* ordered Ge0.5Si0.5O2 (110) surface in No. 20, 15.0 Å thick: DFT (PBEsol) electron affinity (EA) 4.10 eV
* ScTaB2 (110) surface in No. 31, 8.4 Å thick: rev-vdW-DF2 vacuum work function 3.98 eV
* 1T-TiSe2 in P-3m1: DFT (PBEsol) DOS within ~0.2 eV of E_F 0.326 states/eV per atom, average Fermi velocity 4.286 10⁵ m/s
* HfTe2 in No. 227: HSE03 calculated HOMO-LUMO gap 0.000 eV
* CdIn4As4S in No. 160: DFT (PBE) lattice constant a 4.349 angstrom, cell parameter along the c axis 53.08 angstrom, density 5.177 g/cc, average nearest-neighbour interatomic distance 2.633 angstrom, closest atom–atom distance 2.541 angstrom
* Sb2S3 in Pnma, sheet, 1 layer: hybrid DFT (HSE06) electron affinity (EA) 4.02 eV
* LiAg3Cl4 (100) surface in No. 12, 12.8 Å thick: DFT (PBE) ionization energy 6.09 eV
* ordered Zr0.25Ti0.75O2 in No. 6: DFT (PBE) calculated widest gap in the density of states around E_F 2.916 eV, calculated HOMO-LUMO gap 2.916 eV